Simulation summary

Crystal, System, Method, Remark, d(O–H) [angstrom], d(O–In) [angstrom], r(H···A) as hydrogen-bond acceptor from O–H [angstrom], Height relative to the topmost heavy atom of the surface before adsorption [angstrom]
α-cristobalite SiO2(101) slab with single (Q3) silanols at a coverage of 4.9 nm⁻², "O atom (in CH4InO; bonded to H and In; accepting an H bond from O) of the adsorbed product of the step O-InMe2* + H2O → O-InMe(OH)* + CH4 (earlier: InMe3 binds at O-H and loses Me as CH4), adsorbate coverage of 0.61 per nm²", r2SCAN+rVV10, the product may have lower forms, 0.96, 2.02, 1.59, 1.4